At the r²SCAN level, Ga2AuLa3 [P4/mmm, No. 123] shows an ε′(633 nm) of -6.1 and an imaginary permittivity ε″ at 633 nm of 20. According to r²SCAN, GaIn4Ag [I4/mcm, No. 140] has an ε′(633 nm) of -37 and an imaginary permittivity ε″ at 633 nm of 24. According to r2SCAN+rVV10, InCaP [P4/nmm, No. 129] has an ε′(633 nm) of 4.3 and an imaginary permittivity ε″ at 633 nm of 8.5. At the r²SCAN level, AlIrNiMn [F-43m, No. 216] shows an ε′(633 nm) of -1.8 and an imaginary permittivity ε″ at 633 nm of 21. At the r²SCAN level, IrRuCa2Si2 [P-4m2, No. 115] shows an ε′(633 nm) of 1.4 and an imaginary permittivity ε″ at 633 nm of 14. According to r²SCAN, Rh4MgLa2Si3 [P-4m2, No. 115] has an ε′(633 nm) of 1.9 and an imaginary permittivity ε″ at 633 nm of 17. At the r²SCAN level, GaMnZr [Imma, No. 74] shows an ε′(633 nm) of 0.75 and an imaginary permittivity ε″ at 633 nm of 18. At the r²SCAN level, Ca2IrC2 [P-3m1] shows an ε′(633 nm) of -0.99 and an imaginary permittivity ε″ at 633 nm of 7.6.